CeFe4As12 (Im-3): calculated and measured properties

Band gap: calculated: r²SCAN 0.00 eV | lab: 0.01 eV (filled skutterudite, polycrystal, from resistivity; single crystal metallic above 150 K, electrical resistivity)
Lattice constant a: calculated: GGA-PBEsol 8.205 Å | lab: 8.296 Å (filled skutterudite)